- hydroxylated monoclinic HfO2(-111), with 2.3 terminal OH and 2.3 bridging OH per nm², band of the bend of OH bonded to Ga and Hf (the lower in wavenumber of 2 such; one mode per cell) at the reacting site after the step O-H* + GaEt3 → O-GaEt2* + C2H6, 1.3 nm² cell: DFT-PBEsol (remark: not checked against measurements; the product may have lower forms; rough, from few k-points) infrared intensity (per cell, summed over both in-plane directions) 43 km/mol
- Si4O5N2 on Si(001), Si dangling bond (backed by three Si, a centre of the Pb family) near the interface, 0.9 Å into the Si from interface 1, total charge -1, reaction: Si-H → bare Si + H in a nearby bond: HISS (remark: one path at one site in one model; an end point may not be fully relaxed; the path dips below its end; the products have a lower arrangement; the same calculation in HSE06 missed its lab check) energy of the final state relative to the neutral passivated site alone and an electron at the conduction edge of Si 2.61 eV
- wurtzite AlN, (Ti_Al + Hf_Al) complex, Q = 0, S = 1, ~C1: DD-PBE0 on HSE06 geometries net spin on all the Al atoms 0.17 electrons, net spin on all the Hf atoms 0.26 electrons, net spin on all the N atoms 0.32 electrons, net spin on all the Ti atoms 1.26 electrons
- amorphous Ga-Zn oxide (Ga:Zn = 1:2), Ga atom (bonded to 4 O; 3.76 Å from the defect) at an O vacancy holding two H (charge 0; as two H on metals; the missing O was bonded to 4 Zn; nearest metals Zn at 1.6 Å, Zn at 1.8 Å, Zn at 2.3 Å, Zn at 2.6 Å and Zn at 3.4 Å): LAK on r²SCAN geometries (remark: such values missed their lab check; a learned potential made the glass) quadrupole coupling C_Q of ⁷¹Ga 16.1 MHz
- low-density a-InGaZnO4 (ρ = 4.75 g/cm³), In atom (neighbours O at 2.06, 2.09, 2.18, 2.20 and 2.23 Å; nearest metal Zn at 2.95 Å; 6.76 Å from the defect) at an O vacancy with one H 3.1 Å away (charge 0; as H on metal; the missing O was bonded to 1 In, 1 Ga and 1 Zn; the metals nearest to the vacant site are In at 1.7 Å, Zn at 2.2 Å, Zn at 3.2 Å, In at 3.4 Å and Ga at 3.4 Å): HSE06 on r²SCAN geometries (remark: a learned potential made the glass; this form is never the stable one in HSE06) net s spin on the atom (in its PAW sphere) 0.001 electrons, net p spin on the atom (in its PAW sphere) 0.000 electrons, net d spin on the atom (in its PAW sphere) 0.000 electrons
- amorphous Al2O3 with 7.2 F/nm², ligand transfer F* + AlCl2(CH3) → Cl* + AlFCl(CH3), which hands Cl to a top Al atom (originally bonded to 2 O and 2 F), cell area 1.11 nm²: transition-state theory on HSE06-D3(BJ)//r²SCAN+rVV10 (remark: r2SCAN+rVV10 missed its lab check on barriers; a higher saddle may lie on the way; one patch of a glass that a learned potential made; the products lie above the transition state; the surface is metastable, as it has a lower form) log10 of the rate constant of crossing the barrier in s⁻¹ (from the adsorbed state, 150 °C) 4.2, log10 of the rate constant of crossing the barrier in s⁻¹ (from the adsorbed state, 250 °C) 5.8, log10 of the rate constant of crossing the barrier in s⁻¹ (from the adsorbed state, 350 °C) 6.8
- Hf(NEtMe)4 adsorbed on bare Pd(111), undissociated, 0.61 molecules/nm²: r²SCAN+rVV10 deformation energy of the surface 0.36 eV, deformation energy of the adsorbate 1.47 eV, interaction energy of the deformed adsorbate and surface -5.55 eV, nonlocal dispersion term of the adsorption energy -1.61 eV
- TiB2 [P6/mmm], dissolved Ta, rich limits set by the pure elements or spontaneous vacancies, ignoring other compounds: DFT-r2SCAN (remark: not checked against measurements; may not be converged with the cell's size; this route is in doubt) equilibrium activation energy of diffusion as an interstitial, from its most stable site (Ti-rich) 14.52 eV, equilibrium activation energy of diffusion as an interstitial, from its most stable site (B-rich) 17.89 eV
- (OH + H)/Si(100)-(2×1) with one pair on every dimer and all pairs oriented alike along the row, band of the Si-O stretch of O bonded to Hf and Si (mixed with the antisymmetric Hf-O stretch of O bonded to Hf and Si; the lower in wavenumber of 2 such; one mode per cell) at the reacting site after the step O-H* + O-HfCl3* → (O)2HfCl2* + HCl (earlier: HfCl4 binds at O-H and loses Cl as HCl), simulation cell of 1.2 nm²: rev-vdW-DF2 (remark: the product may have lower forms) harmonic wavenumber 794 cm-1
- Ga/Fe(100) (single adatom): RPBE distance to the nearest Fe atom (at the easiest hop's saddle) 2.43 Å, height above the clean surface's outermost atom (at the easiest hop's saddle) 1.64 Å, Bader charge (at the easiest hop's saddle) 0.02 e, magnitude of its Hirshfeld spin moment (at the easiest hop's saddle) 0.10 μB
- a-Ga-Zn-O (cation ratio Ga:Zn = 1:1), Ga atom (neighbours O at 1.79, 1.84, 1.85 and 1.90 Å; nearest metal Ga at 3.08 Å; 2.46 Å from the defect) at interstitial H (charge +1; as a hydroxyl; nearest metals Ga at 2.4 Å, Ga at 2.5 Å, Zn at 2.8 Å, Zn at 2.8 Å and Ga at 3.0 Å): HSE06 on r²SCAN geometries (remark: such values missed their lab check; a learned potential made the glass; the sign means little, as η is near 1) quadrupole coupling C_Q of ⁷¹Ga -16.9 MHz, field-gradient asymmetry η 0.92
- N diffusion along the Σ11 (332)[1-10] symmetric tilt grain boundary in bcc Mo: RPBE (remark: the same calculation in r2SCAN missed its lab check) activation energy including any defect formation (along [1-10]) 1.90 eV, activation energy including any defect formation (along [11-3]) 1.36 eV, activation energy in the easiest direction minus the bulk's 0.68 eV, activation energy in the easiest direction minus the bulk's, plus the segregation energy -1.43 eV
- Zr3Al [Pm-3m, #221], site-exchange disorder, degree of long-range order η = 0.74, 1 for perfect order, 0 for a random alloy, no lattice vibrations, isotropic average: PBEsol + Kubo-Greenwood (remark: not checked against measurements) residual resistivity 115 μΩ cm
- a-InGaZnO (In:Ga:Zn = 1:4:1), Ga atom (bonded to 5 O at 1.84 to 2.05 Å), no defects, quench #6: DFT-r2SCAN (remark: such values missed their lab check; a learned potential made the glass) quadrupole coupling C_Q of ⁷¹Ga -11.1 MHz, field-gradient asymmetry η 0.58
- ScAl [Pm-3m, #221], Ag_Sc center: optB86b-vdW on r²SCAN geometries (remark: not checked against measurements) solution energy (against bulk Ag and bulk Sc) 0.87 eV
- Si-H bond oxidation by H2O2 in water (SiGe cluster model Si(GeH3)(SiH3)2-H), stepwise oxidation mechanism, 3 additional explicit waters, etchant concentration 1 mol/L: PBE0-D3(BJ)/SMD//B3LYP-D4 (remark: this method missed its lab check) Gibbs energy barrier at 25 °C (largest rise from the reactants or any minimum reached first) 131.7 kJ/mol, log10 of the Eyring rate per bond in s⁻¹ (25 °C, 1 mol/L of etchant) -10.3
- a-Ga-Zn-O (cation ratio Ga:Zn = 2:1), O atom (bonded to 2 Ga and 2 Zn; 3.64 Å from the defect) at an O vacancy (charge 0; the missing O was bonded to 2 Ga and 1 Zn; nearest metals Zn at 1.6 Å, Ga at 1.7 Å, Ga at 2.4 Å, Ga at 3.1 Å and Ga at 3.2 Å): DFT-r2SCAN (remark: such values missed their lab check; a learned potential made the glass) quadrupole coupling C_Q of ¹⁷O 1.72 MHz, field-gradient asymmetry η 0.34
- NbAl3 [I4/mmm, #139], Co_Al center, energetically preferred site among the inequivalent ones: optB86b-vdW on r²SCAN geometries (remark: not checked against measurements) solution energy (against bulk Co and bulk Al) 1.13 eV
- PtAl2 [Fm-3m, #225], suspended 0.58 nm diameter [100]-oriented nanowire, 9-atom Al6Pt3 repeat unit: DFT-r2SCAN (remark: this method missed its lab check on elements' work functions; counted from a Fermi level inside its gap) work function 4.28 eV
- Ta [Im-3m], randomly placed Ti atoms on Ta sites, 25.0 per 100 lattice sites: LDA on PBEsol geometries density of states at the Fermi level 1.6 states/(eV atom)
- gaseous Cr(CO)5(NH3), name: amminepentacarbonylchromium: G0W0@ωB97X-D3(BJ)//ωB97X-D3(BJ) (remark: not checked against measurements) binding energy of occupied level 7 (counted from the highest, with levels of like energy grouped) 14.7 eV, binding energy of occupied level 8 (counted from the highest, with levels of like energy grouped) 15.2 eV, binding energy of occupied level 9 (counted from the highest, with levels of like energy grouped) 15.6 eV, binding energy of occupied level 10 (counted from the highest, with levels of like energy grouped) 16.2 eV, binding energy of occupied level 11 (counted from the highest, with levels of like energy grouped) 17.9 eV, binding energy of occupied level 12 (counted from the highest, with levels of like energy grouped) 18.1 eV
- hydroxylated bixbyite Y2O3(111), with 3.1 bridging OH per nm², surface Y atom (bonded to 5 O, and to O of the adsorbate; 1.5 Å below the adsorbate-free surface's top heavy atom) beside reacted acetylacetone (enol) (split into C5H7O2 (on Y) and H (on O)), coverage 0.52 per nm²: r²SCAN on r²SCAN+rVV10 geometries (remark: other products may be lower) Bader charge of Y (ground state) 2.22 e, Bader charge of Y (with the core hole, counting its charge) 2.52 e
- splitting of the Si–N linkage of Si(OH)3-NHSi(OH)3 (a molecular model of silicon nitride) by a pair of HF molecules in aqueous media, 3 additional explicit water molecules, 1 M preassociated etchant, associative pathway: ωB97M-V/C-PCM//B3LYP-D4 (remark: this method missed its lab check) Gibbs energy of the reactant complex relative to the separated reactants (25 °C) 17.0 kJ/mol, Gibbs energy of the first transition state relative to the separated reactants (Si-F forms and 2 H transfers, 25 °C) 41.9 kJ/mol, Gibbs energy of the intermediate relative to the separated reactants (adduct, 25 °C) -16.8 kJ/mol, Gibbs energy of the second transition state relative to the separated reactants (Si-N breaks, 25 °C) 6.3 kJ/mol, Gibbs energy of the product complex relative to the separated reactants (25 °C) -56.1 kJ/mol
- H interstitial near the amorphous SiO2/monolayer MoS2 interface, site 0.4 Å deep in the MoS2 monolayer from interface 1, bound to 1 O (charge +1) or to 1 S (charge -1): TASK (remark: one site in one model; the same calculation in HSE06 missed its lab check) transition level above valence band of monolayer MoS2 (0/-1) 1.61 eV